compound	symmetry	case	method	remark	result
SiHCl3 on the Ru/Si-terminated CsCl-type RuSi(110) surface	-	-	rev-vdW-DF2	this method missed its lab check; some starts fell apart, so it may be short-lived	adsorbate binding energy (negative = attractive) -0.39 eV; formation energy referenced to gas-phase HCl, SiH4 and H2 -2.81 eV
polar orthorhombic (Pca21) HfO2 with Mn on 9.38% of the cation sites and compensating vacancies on 4.69% of the O sites	-	stress-free, one quasi-random Hf29Mn3O61 cell, single domain, axis 1 the long one and 3 along the polarization as counted from fluorite	r2SCAN+rVV10	the polar phase is strongly distorted	clamped-ion piezoelectric coefficient e33 0.40 C m⁻²; internal-strain part of the piezoelectric stress constant e33 0.33 C m⁻²; elastic constant C33 without internal-strain relaxation 461 GPa
the gas-phase ion-pair formation e⁻ + AlH2(iBu) → AlH2⁻ + iBu⁺ (rearranged) + e⁻	-	-	r2SCAN-D4//ωB97X-D3(BJ)	not checked against measurements	thermochemical threshold at 0 K 8.55 eV
the gas-phase abstraction Ni(EtCp)2 + H → Ni(cyclo[C(CHCH3)CHCHCHCH])(EtCp) + H2	-	-	ωB97X-D3(BJ)	-	Hirshfeld charge q(Ni) in the first product 0.18 e; length of the new H-H bond in the second product 0.76 angstrom; MBO(H–H) for the new bond in product 2 1.00
zinc-blende ZnTe	-	Li substituting for Zn, using elemental reference phases for the atomic chemical potentials	r2SCAN+rVV10 with HSE06 band edges	not checked against measurements	formation energy with the Fermi level at midgap -0.86 eV; energetically most favorable charge state, Fermi level halfway between VBM and CBM -1 e
neutral Br atom interacting with a neutral La atom in vacuum	-	for the lowest-energy unrestricted determinant found	scalar-relativistic LDA	unlike r2SCAN's	number of excess majority-spin electrons at a distance of 0.35 Å 0.00; number of excess majority-spin electrons at a distance of 0.45 Å 0.00; number of excess majority-spin electrons at a distance of 1.3 Å 2; number of excess majority-spin electrons at a distance of 1.6 Å 0.00; number of excess majority-spin electrons at a distance of 1.8 Å 0.00; number of excess majority-spin electrons at a distance of 2 Å 0.00
ZrO2	Pca21	Al on Zr's site, with the pure elements as reservoirs	r2SCAN with HSE06 band edges	not checked against measurements	formation energy with the Fermi level at midgap 3.47 eV; energetically most favorable charge state, Fermi level halfway between VBM and CBM -1 e
the gas-phase dissociative electron attachment e⁻ + CClBrI → CClBr⁻ + I	-	-	ωB97M-V//ωB97X-D3(BJ)	not checked against measurements	thermochemical threshold at 0 K -0.14 eV
coherent epitaxial Al layer on a one-monolayer-thick WSe2 sheet	-	3 ML film	r2SCAN+rVV10	-	workfunction 4.63 eV; d_min(first layer–Se_sub) 2.99 angstrom; q_Bader per atom (first layer) 0.07 e; magnitude of the topmost atomic layer's Hirshfeld magnetic moment per atom (spin only) 0.00 μ_B
gas-phase ligand exchange Ir(CH2CHCHCH2)Cp + AlH3 → IrH(CH2CHCHCH2) + AlH2Cp	-	-	ωB97M-V//ωB97X-D3(BJ)	not checked against measurements	enthalpy change of the reaction at 298 K 164.3 kJ mol⁻¹; ΔrG(100 °C, 1 bar) 145.0 kJ mol⁻¹; ΔrG(200 °C, 1 bar) 139.8 kJ mol⁻¹; ΔrG(300 °C, 1 bar) 134.5 kJ mol⁻¹; ΔrG(400 °C, 1 bar) 129.3 kJ mol⁻¹
AlHF⁺ + F dissociation pathway of isolated AlHF2⁺	-	-	ωB97M-V//ωB97X-D3(BJ)	not checked against measurements	E_diss at 0 K 2.45 eV
decomposition of surface-bound MoF6 to surface-bound MoF5 and F on Mo(110) with 5.3 coadsorbed CH3 per nm²	-	supercell area of 1.12 nm²	RPBE//rev-vdW-DF2	the barrier may be too high, as the path starts above the reactants' lowest state	activation energy from the adsorbed reactant 0.78 eV; saddle-point energy with respect to the gaseous reactant -0.15 eV
[Zn(C2H3N4)(H2O)5]⁺(aq)	-	octahedral, singlet, ligand bound by 1 ring N; ligand, in any protonation state: 3-amino-1,2,4-triazole	ωB97M-V/SMD//B3LYP-D4 with 12 explicit outer waters	-	total charge on the outer waters from IAO population analysis 0.17 e
indium gallium oxide (amorphous, 1 In per 1 Ga)	-	O atom (bonded to 1 In and 2 Ga at 1.82 to 2.16 Å) (the higher in coupling of 2 such), melt-quench model no. 1, without defects	r²SCAN	such values missed their lab check; a learned potential made the glass	¹⁷O QCC (C_Q) 5.57 MHz; asymmetry parameter of the nuclear quadrupole interaction 0.36
amorphous Si3N4 with 4.3 NH2 and 4.3 NH per nm²	-	bis(cyclopentadienyl)dihydridomolybdenum adsorbed on a full inhibitor layer of acetylacetone (enol) (bound by Hacac + NH2* → C5H7O2* + NH3; 3.4 per nm²), less one molecule per cell,, 1.16 nm² cell	rev-vdW-DF2//r2SCAN+rVV10	not checked against measurements; one patch of a glass that a learned potential made; the slab has a lower form	molecular adsorption energy (negative if bound) -0.67 eV
MgO	Fm-3m	B on Mg's site next to interstitial H, charge 0, atom: O with 1 B at 1.56 Å and 5 Mg at 2.07 to 2.32 Å, 1.6 Å from the defect	r2SCAN ΔSCF	such values missed their lab check	ΔEB(O 1s) relative to the perfect crystal 1.01 eV; initial-state contribution to the O 1s core-level shift relative to the perfect crystal 1.03 eV; final-state contribution to the O 1s core-level shift relative to the perfect crystal -0.02 eV
InGaZnO4	P2/m	P substituting for O, cations ordered, O site, first shell of 2 Ga + 2 Zn with mean distance 2.03 Å, m_tot = 1 μB at q = 0 and 0 μB at q = -1, metastable (not lowest-energy) state at q = -1	HISS	one charge is never the lowest (negative U); such values missed their lab check	vertical photoionization energy for electron emission from charge state -1 2.08 eV; Eem^vert (h⁺ capture, initial q = -1) 1.96 eV
Si4O5N2 layer on the (001) surface of silicon	-	Si atom (bonded to 1 H at 1.60 Å and 3 Si at 2.36 to 2.43 Å; bonded to the added H; 2.1 Å into the Si from the interface) at interstitial H (charge +1; 1.0 Å into the Si from the interface) in a stack	HSE06	one small model of the interface	q_IAO(Si) in the ground state 0.10 e
product complex for CH3C(O)OH + Si(O)(OSiH3)3 → CH2C(O)OH + Si(OH)(OSiH3)3 in the gas phase	-	doublet; second reactant: a molecular model of a non-bridging oxygen, which is an Si-O radical; surface modeled: silica	ωB97X-D3(BJ)	-	molar entropy at 298 K and 1 bar referenced to the isolated reactants -199.8 J/(mol K); Hirshfeld charge of the first reactant fragment 0.22 e; net spin population on the first reactant fragment 0.99
ZrB2	P6/mmm	one H atom captured by the B monovacancy, H adjacent to 1 B	r²SCAN	rough, from a coarse k-mesh	V_rel 1.6 Å^3
amorphous In-Ga-Zn oxide (In:Ga:Zn = 2:1:2)	-	O atom (neighbours Ga at 1.85 Å (which has 4 O), Zn at 1.91 Å (4 O), Zn at 2.05 Å (5 O), Zn at 2.08 Å (5 O)), defect-free, quenched sample 3, 1 eV broadening, energy scale calibrated to ZnO's measured peak	LAK with a full core hole on r2SCAN geometries	such values missed their lab check; a learned potential made the glass	X-ray absorption onset E_onset at the O K edge (0.25 Mb criterion) 532.96 eV; O K-edge absorption centroid position in the 528–548 eV window 538.61 eV; position of the 1st of 2 absorption peaks at the O K edge 535.4 eV; energy position of oxygen K-edge XANES peak 2 of 2 542.3 eV
neutral K atom interacting with a neutral Nb atom in vacuum	-	lowest-energy state found, with respect to the isolated atoms	scalar-relativistic CCSD(T)	not checked against measurements	energy relative to the separated atoms at R = 0.8 Å 318.6 eV; energy relative to the separated atoms at R = 0.9 Å 200.2 eV; energy relative to the separated atoms at R = 1 Å 129.7 eV; energy relative to the separated atoms at R = 1.1 Å 86.73 eV; energy relative to the separated atoms at R = 1.2 Å 58.21 eV; energy relative to the separated atoms at R = 1.3 Å 39.48 eV
tetragonal (P42/nmc) HfO2 with Cd on 9.38% of the cation sites and compensating vacancies on 4.69% of the O sites	-	stress-free, one quasi-random Hf29Cd3O61 cell	r²SCAN	not checked against measurements; the tetragonal cell is distorted, and is tetragonal only on average	shortest axis of the pseudocubic unit cell 5.104 angstrom; intermediate pseudocubic lattice parameter 5.109 angstrom; pseudocubic long-axis length 5.146 angstrom
amorphous SiBCN network in which 8% of the atoms are hydrogen (simulation cell Si28B24N54C8H10)	-	reaction B-C + NH3 → B-NH2 + H-C of one molecule with one B-C bond, at one representative 1.55 Å B–C bond, attacked B coordinated by 2 N and 1 C, leaving C by 2 B and 2 Si at 99°, 111° and 118° to that bond	transition-state theory on r2SCAN+rVV10	not checked against measurements; the glass is a bond-switching model; other bonds change too; includes the molecule's move from another atom, where it may react more easily; no tunnelling or back reaction	common logarithm of the preexponential factor A in s⁻¹ (T = 25 °C, zero-point contribution included) 15.6; common logarithm of the preexponential factor A in s⁻¹ (T = 400 °C, zero-point contribution included) 14.2; common logarithm of the preexponential factor A in s⁻¹ (T = 900 °C, zero-point contribution included) 13.9
reaction [Co(C2H3O2)(H2O)5]⁺ + C2H3O2⁻ ⇌ [Co(C2H3O2)2(H2O)4] + H2O in water	-	ligand, in any protonation state: acetate	PBE0-D3(BJ)/SMD//B3LYP-D4 with no outer waters	the same calculation in ωB97M-V/SMD missed its lab check; the method's mean absolute error on like measurements is 8.8 log units	log₁₀ K_bind (25 °C) 4.9
reaction ScCp2Cl(g) + 2 [Al(N(CH3)2)3]2(g) → Al3Sc(s) + AlCl(g) + 12 CH3NCH2(g) + 5 C2H2(g) + 6 H2(g)	-	-	optB88-vdW//rev-vdW-DF2	this method missed its lab check, putting depositions too far uphill	ΔEel for the reaction 35.07 eV; ΔG_rxn (200 °C, each gas at 1 bar) 16.37 eV; ΔG_rxn (300 °C, each gas at 1 bar) 13.05 eV; ΔG_rxn (400 °C, each gas at 1 bar) 9.71 eV
calcium-doped Hf0.5Zr0.5O2 in the polar Pca2_1 phase, Ca on 3.12% of cation sites with compensating V_O on 1.56% of O sites	-	biaxially strained (-2%) (001) film, single Zr16Hf15CaO63 SQS, coherent polarization reversal by exchange of the polar and nonpolar spacer layers	HSE06 on r2SCAN+rVV10 geometries	not checked against measurements	ΔEsw (switching barrier) 55.6 meV per formula unit
gas-phase elimination of an atomic hydrogen anion from SnH3Cl⁻ to leave SnH2Cl	-	-	ωB97M-V//ωB97X-D3(BJ)	not checked against measurements	E_diss at 0 K 2.93 eV
3-hexyne adsorbed on hydroxylated monoclinic HfO2(-111), with 2.3 terminal OH and 2.3 bridging OH per nm²	-	0.76 intact molecules per nm²	r2SCAN+rVV10	not checked against measurements	electronic adsorption energy ΔE_ads, exothermic negative -0.94 eV
an O vacancy holding one H in amorphous In2O3	-	mean over 5 sites with 3 In around the site	HSE06	a learned potential made the glass; not checked against measurements; in r2SCAN it would probably ionise first at some sites	smallest single-jump barrier for metal-bonded H to form a hydroxyl group, charge state +1 1.11 eV
dissociation of adsorbed BHBr2 into adsorbed BHBr and Br on W(110)	-	-	rev-vdW-DF2	-	Br-B bond length in the transition state (breaking bond) 2.25 angstrom; magnitude of the TS imaginary frequency with the slab atoms held fixed 66 cm⁻¹; Bader charge on the adsorbate in the transition state (net) -0.86 e; ZPVE correction to the forward barrier height -0.01 eV
hydrogen-terminated silicon (111) with one Si-H bond per top-layer atom	-	etch step (*Si)3SiBr + Br2(g) → (*Si)2SiBr2 + *SiBr (Br2 breaking the Si-Si back bond), cell area 1.15 nm²	r2SCAN+rVV10	this method missed its lab check on barriers; a lower path may exist	activation energy from the adsorbed state 1.37 eV; transition-state energy relative to the separated reactants 1.08 eV; reverse activation barrier measured from an intermediate state 0.28 eV; overall activation energy (maximum energy increase from any state to any subsequent state) 1.37 eV